DFT results

We ran r²SCAN on tetragonal HfGa2Ge in I4/mmm, tetragonal and found that its imaginary part of the dielectric constant due to interband transitions at 0.5 eV is 50, its imaginary part of the dielectric constant due to interband transitions at 0.75 eV is 42, its imaginary part of the dielectric constant due to interband transitions at 1 eV is 29, its imaginary part of the dielectric constant due to interband transitions at 1.25 eV is 29, its imaginary part of the dielectric constant due to interband transitions at 1.5 eV is 32 and its imaginary part of the dielectric constant due to interband transitions at 2 eV is 35.
We ran r²SCAN+U on hexagonal CeBr3 in P63/m, hexagonal and found that its average atomic basin volume of cerium from Bader analysis is 20.2 Å3 and its average atomic basin volume of bromine from Bader analysis is 33.3 Å3.
When La3Ce2PuN6 in C2/m is calculated with r²SCAN, the Ce local moment is 0.46 Bohr magnetons and the Pu local moment is 4.12 Bohr magnetons.
We ran r²SCAN on orthorhombic Ca2LaNi in Cmcm, orthorhombic and found that its number of interstitial electrons per formula unit is 0.16.
We ran r²SCAN+rVV10 on SrNdAgSe2S in Cmcm and found that its m_h* (∥ a) is 0.66 mₑ, its hole effective mass along [001] is 0.91 mₑ and its hole effective mass along the b axis is 0.99 mₑ.
When FrTiSe2 in C2/c is calculated with r²SCAN+rVV10, the mean Bader effective charge Q_B of Fr is 0.82 e, the mean Bader effective charge Q_B of Ti is 1.51 e and the mean Bader effective charge Q_B of Se is -1.17 e.
We ran r²SCAN on AgPdF5 in Immm and found that its absorption cross section per unit volume of a small sphere in water from 400 to 700 nm is 36 μm²/μm³ and its absorption cross section per unit volume of a small sphere in water from 700 to 1350 nm is 17 μm²/μm³.
When monoclinic Ca2InAlF8 in P2/m, monoclinic is calculated with r²SCAN with spin–orbit coupling, the valence-band spin splitting is 0.00 meV, the α (VB spin splitting) is 0.00 eV Å, the spin-splitting energy ΔE (CB) is 0.00 meV and the spin-splitting parameter α of the conduction band is 0.00 eV Å.
We ran r²SCAN+U+rVV10 on monoclinic K3TiBr6 in P21/c, monoclinic and found that its electron effective mass for density of states calculations is 7.1 mₑ, its N_c at 300 K is 4.7e+20 cm⁻³, its energy separation to the next conduction band of the same spin is 0.00 eV, its separation between E_c↑ and E_c↓ is 0.68 eV, its hole effective mass m_h* is 15 mₑ and its hole DOS effective mass is 9.8 mₑ.
We ran r²SCAN on tetragonal Cu8Ag in I4/mmm, tetragonal and found that its cell volume per atom is 12.1 Å3/atom.
When tetragonal Cs2VBr2Cl4 in I4/mmm, tetragonal is calculated with HSE, the computed energy band gap is 1.96 eV.
When monoclinic Y2ZnSi2 in C2/m, monoclinic is calculated with r²SCAN, the bare conduction-electron plasma energy E_p is 3.02 eV, the lowest principal unscreened plasma frequency is 2.86 eV, the lowest-energy plasmon is 14.95 eV, the solar absorptivity of the opaque material is 51 %, the visible transmittance T_vis at a film thickness of 10 nm is 27 % and the energy width ΔE of the hyperbolic window is 0.00 eV.
When CuInGa5 in P4/mmm is calculated with r²SCAN, the reflectivity at 450 nm is 88 %, the reflectivity at 550 nm is 89 %, the reflectivity at 633 nm is 86 % and the reflectivity at 650 nm is 86 %.
When monoclinic La2CoRhO6 in C2/m, monoclinic is calculated with r²SCAN+U, the V_zz at the La nucleus is -13.8 ×10²¹ V/m², the electric field gradient asymmetry η at the lanthanum nucleus is 0.95, the magnitude of C_Q(La) is 68.9 MHz, the highest ν_NQR(La) is 13.3 MHz, the V_zz at the Co nucleus is -10.3 ×10²¹ V/m² and the electric field gradient asymmetry η at the cobalt nucleus is 0.07.
When monoclinic Mn3AlTe6 in Pm, monoclinic is calculated with r²SCAN+rVV10, the density of states at the Fermi level with spin-orbit coupling is 0.35 per eV per atom.
When tetragonal La2Pd3AgGa4 in P-4m2, tetragonal is calculated with r²SCAN, the DOS(E_F) is 0.63 per eV per atom.
We ran r²SCAN on orthorhombic AcUPu2O8 in Pmmm, orthorhombic and found that its density of states at the Fermi level with spin-orbit coupling is 0.40 per eV per atom.
We ran r²SCAN on hexagonal KEuO2 in P63/mmc, hexagonal and found that its E_hull is 5 meV atom⁻¹, its cohesive energy is 4.73 eV atom⁻¹ and its density is 5.49 g/cc. Experimentally, KEuO2 (α-NaFeO2 type, R-3m) has a density of 5.47 g/cm³ (powder, directly measured, not X-ray density).
We ran r²SCAN on AgAu5Sn6 in C2/m and found that its V_zz at the Ag nucleus is -4.23 ×10²¹ V/m² and its electric field gradient asymmetry η at the silver nucleus is 0.09.
We ran r²SCAN on hexagonal Y3NiAl3Si2 in P-62m, hexagonal and found that its ε_1 at 633 nm is 6.5 and its Im(ε) at 633 nm is 18.
We ran r²SCAN with spin–orbit coupling on monoclinic CaYbBr4 in C2/m, monoclinic and found that its valence-band spin splitting is 0.00 meV, its α (VB spin splitting) is 0.00 eV Å, its spin-splitting energy ΔE (CB) is 0.00 meV and its spin-splitting parameter α of the conduction band is 0.00 eV Å.
When rhombohedral Na3Sc3UTe8 in R-3m, rhombohedral is calculated with r²SCAN+rVV10, the formation energy from the elements is -1.30 eV atom⁻¹.
When tetragonal ZnSe in P42/mnm, tetragonal is calculated with r²SCAN, the CBM effective mass is 0.15 mₑ. In experiments on ZnSe (F-43m), the electron mass is 0.16 m_e (zone-centre band edge, estimated for 0 K).
When MnPdZn2 in I4/mmm is calculated with r²SCAN, the per-atom electron population of the occupied Mn(3d) states is 5.6, the E_F-referenced center of mass of the occupied Mn 3d partial DOS is -3.30 eV, the per-atom electron population of the occupied Pd(4d) states is 9.5, the E_F-referenced center of mass of the occupied Pd 4d partial DOS is -3.58 eV, the per-atom electron population of the occupied Zn(3d) states is 10 and the E_F-referenced center of mass of the occupied Zn 3d partial DOS is -7.64 eV.